Simulation summary

[DFT-PBEsol] HfTiN2O [No. 107] (remark: without LO-TO splitting): highest phonon wavenumber at q = 0 (without LO–TO splitting) = 809 cm⁻¹